Simulation summary

TiRuCoAl (110) (F-43m), t_film = 8.3 Å by r2SCAN -> mean nearest-neighbour distance 2.476 angstrom, slab thickness between the outermost nuclei 6.441 angstrom, shortest interatomic distance d_min 2.391 angstrom
CsC8 (10-10) (P6/mmm), t_film = 12.9 Å by PBEsol -> mean nearest-neighbour distance 1.624 angstrom, slab thickness between the outermost nuclei 13.68 angstrom, shortest interatomic distance d_min 1.427 angstrom
Nb5Al3, (101) slab, thickness ~11 Å, Zr replacing the outermost Nb atoms by PBEsol -> mean nearest-neighbour distance 2.657 angstrom, z_max − z_min of the atomic positions 10.32 angstrom, distance from a substituent to the closest unsubstituted atom of the slab 2.783 angstrom
Sn3BiTe4 (R-3m), (10-10) surface, 5.3 Å film by r2SCAN -> mean nearest-neighbour distance 2.925 angstrom, slab thickness between the outermost nuclei 5.021 angstrom, shortest interatomic distance d_min 2.884 angstrom
CoPt3 (11-20) (R-3m), t_film = 5.4 Å by r2SCAN -> mean nearest-neighbour distance 2.530 angstrom, slab thickness between the outermost nuclei 3.994 angstrom, shortest interatomic distance d_min 2.456 angstrom
L12 Pt3In (311), t_film = 3.6 Å by r2SCAN -> mean nearest-neighbour distance 2.651 angstrom, slab thickness between the outermost nuclei 4.667 angstrom, shortest interatomic distance d_min 2.605 angstrom
ZrRh5Al4, (101) slab, ~9 Å thick, indexed on the ordered crystal's axes, outermost Al replaced by Ga by PBEsol -> mean nearest-neighbour distance 2.510 angstrom, z_max − z_min of the atomic positions 8.146 angstrom, distance from a substituent to the closest unsubstituted atom of the slab 2.461 angstrom
AgCu2Al (Pmmn), (100) surface, 4.3 Å film by r2SCAN -> mean nearest-neighbour distance 2.582 angstrom, slab thickness between the outermost nuclei 2.635 angstrom, shortest interatomic distance d_min 2.511 angstrom
Ag4Zn2Ga5 (C2/m), (001) surface, 12.6 Å film by r2SCAN -> mean nearest-neighbour distance 2.669 angstrom, slab thickness between the outermost nuclei 10.74 angstrom, shortest interatomic distance d_min 2.607 angstrom
V5Cr3, (110) slab, thickness ~8 Å, Fe replacing the outermost Cr atoms by PBEsol -> mean nearest-neighbour distance 2.353 angstrom, z_max − z_min of the atomic positions 5.986 angstrom, distance from a substituent to the closest unsubstituted atom of the slab 2.312 angstrom
LaAgCuGe2 (100) (I-4m2), t_film = 8.5 Å by r2SCAN -> mean nearest-neighbour distance 2.613 angstrom, slab thickness between the outermost nuclei 6.589 angstrom, shortest interatomic distance d_min 2.412 angstrom
La2OS2 (010) (Cmc2_1), t_film = 22.9 Å by HSE06 -> mean nearest-neighbour distance 2.570 angstrom, slab thickness between the outermost nuclei 21.50 angstrom, shortest interatomic distance d_min 2.229 angstrom